DFT-PBEsol run on KVOSe [Pmm2] finished: calculated electronic band gap = 0.00 eV
DFT-PBE run on ordered PdTe0.5Se0.5S [P21], pressure: 2 GPa finished: electronic density of states near the Fermi level (within about 0.4 eV) = 0.387 states/eV per atom
DFT-r2SCAN run on ordered In0.4Ga0.4Al0.2As [R3m], ordered R3m structure with 14% unlike-atom pairs finished: volume per atom = 25.0 Å3/atom
DFT-PBEsol run on ScN [P63/mmc], started as NiAs type (remark: doubtful) finished: GH = 128.8 GPa, Hill Young's modulus EH = 317.6 GPa, Poisson's ratio (Hill) = 0.233, longitudinal wave velocity of the polycrystalline aggregate = 9.348 km/s, transverse acoustic velocity vT in polycrystalline form = 5.513 km/s, elastic Debye temperature θD = 804.4 K [experimental value: ScN (Fm-3m): Debye temperature = 721 K]
HSE06@PBE run on ordered GaP0.75As0.25 [Amm2], uniaxial [100] strain of +0.75% finished: calculated electronic band gap = 2.04 eV [experimental value: GaP0.75As0.25 (alloy, F-43m): band gap = 2.12 eV (300 K, indirect, single-crystal epitaxial film, optical measurement)]
DFT-r2SCAN run on Ge3Sb2S3Te3 [Cm], under biaxial strain of -0.75% in the (100) plane finished: unit-cell parameter a = 13.05 angstrom, unit-cell parameter b = 5.845 angstrom, lattice constant c = 8.835 angstrom, mass per unit volume = 5.044 g/cm3, average nearest-neighbor distance = 2.561 angstrom, min. Te–1NN distance = 2.727 angstrom
DFT-PBE run on YO [F-43m], under biaxial strain of -1% in the (110) plane finished: volume per atom = 18.3 Å3/atom
DFT-PBEsol run on MgGa2GeN4 [I-4], -1.5% biaxial strain in the (110) plane finished: volume per atom = 11.3 Å3/atom